Calculated properties

* Hg-doped GaAs (F-43m, 6.9×10²⁰ cm⁻³, 3.12% of Ga sites substituted), periodic dopants in charge state q = 0, undoped lattice parameters from r2SCAN, w/o SOC: HSE06 on r2SCAN geometries (remark: not checked against measurements) conduction band energy at the L point with respect to the CBM in the pristine host 0.411 eV, doping-induced shift of the L valley relative to the conduction band edge 0.016 eV